DFT results

[r2SCAN+rVV10] Ru_3/(2×1)-O/Mo(110) (θ_O = 0.5 ML, O at 3-fold hollow sites), lowest form found, including any reaction with the surface (remark: it reacts with the surface, and a lower structure may well be missing): minimum intra-cluster Ru-Ru bond length = 2.80 Å, nearest-neighbour distance to surface Mo = 2.34 Å, Q_Bader of the cluster = -1.20 e, net Hirshfeld spin moment of the cluster = 0.0 μ_B, adhesion energy of the cluster to the support, without cluster relaxation energy (positive = attractive) = 13.14 eV
[GGA-PBEsol] cluster of 3 Ru atoms on the clean (100) surface of distorted cubic TaN, lowest flat-lying form (remark: a soft, vacancy-free slab, unlike the real crystal): minimum intra-cluster Ru-Ru bond length = 2.59 Å, nearest-neighbour distance to surface N = 1.91 Å, Q_Bader of the cluster = -0.94 e, net Hirshfeld spin moment of the cluster = 0.0 μ_B, adhesion energy of the cluster to the support, without cluster relaxation energy (positive = attractive) = 12.49 eV
[r2SCAN+rVV10] Ru_3/NH-TiN(111) (full NH layer on the next N sites), lowest heaped or upright form (remark: an idealized termination): minimum intra-cluster Ru-Ru bond length = 2.26 Å, nearest-neighbour distance to surface N = 1.99 Å, Q_Bader of the cluster = 0.41 e, net Hirshfeld spin moment of the cluster = 4.3 μ_B, adhesion energy of the cluster to the support, without cluster relaxation energy (positive = attractive) = 3.08 eV
[r2SCAN+rVV10] 6 Ru atoms clustered on an α-cristobalite SiO2(101) surface having 4.9 single surface hydroxyls (one OH per Si) per nm², lowest heaped or upright form (remark: may include a change of the surface itself): minimum intra-cluster Ru-Ru bond length = 2.26 Å, nearest-neighbour distance to surface O = 2.17 Å, Q_Bader of the cluster = 0.42 e, net Hirshfeld spin moment of the cluster = 2.1 μ_B, adhesion energy of the cluster to the support, without cluster relaxation energy (positive = attractive) = 2.58 eV
[r2SCAN+rVV10] Ru5 cluster adsorbed on clean GaN(10-10), lowest heaped or upright form: minimum intra-cluster Ru-Ru bond length = 2.23 Å, nearest-neighbour distance to surface N = 2.23 Å, Q_Bader of the cluster = 0.42 e, net Hirshfeld spin moment of the cluster = 5.9 μ_B, adhesion energy of the cluster to the support, without cluster relaxation energy (positive = attractive) = 8.47 eV